At the HSE06 level, Ba₃CrN₃ (0001) (P6₃/m) (10.8 Å slab) shows a calculated minimum direct band gap of 0.396 eV.